Simulation summary

## CsTiS2 in Immm
r2SCAN meta-GGA results
formation energy from the elements: -1.61 eV atom⁻¹

## AgO12Th2V3 in I41/amd
G0W0 with the Bethe-Salpeter equation (from r2SCAN) results
calculated optical gap E_opt from G_0W_0 plus the Bethe-Salpeter equation: 2.84 eV
calculated E_b of the optical-gap exciton: 0.48 eV

## CuZn10Ga3Al4V6N24 in P1
r2SCAN meta-GGA results
calculated VBM–CBM gap: 1.11 eV

## BaO4Tm2 in P-6
r2SCAN meta-GGA results
mean atomic volume: 15.0 Å³/atom

## RbScO2 in R-3m
r2SCAN meta-GGA results
shear modulus μ: 65 GPa
elastic modulus: 162 GPa

## Mg2Rh3Sc(11-20) surface in P-3m1
the study of adsorption in the RPA (on RPBE's orbitals and structures) results
E_top − E_other for CO (RPA, most favorable other site): -0.21 eV

## OP2Sr3(10-14) surface in R-3c
r2SCAN meta-GGA results
surface energy per unit area: 0.63 J/m^2

## NbMo2Si6 in C222
r2SCAN meta-GGA results
calculated density: 6.11 g/cc
decomposition energy (negative if stable): 32 meV/atom
crystal binding energy relative to isolated atoms: 5.54 eV atom⁻¹
density of states at the Fermi level: 0.25 per eV per atom

## Au5Ba4Mg in P21/m
r2SCAN meta-GGA results
surface energy of the most stable facet and termination: 0.35 J/m^2
Φ (lowest-energy face, lowest-energy termination): 2.18 eV

## BMoNi(102) surface in Pnma, no spin
r2SCAN meta-GGA results
surface energy per unit area: 3.38 J/m^2

## BaGePt in P213
r2SCAN meta-GGA results
formation energy from the elements: -1.02 eV atom⁻¹

## GaPtZr in P-62c
r2SCAN meta-GGA results
bulk modulus K: 170 GPa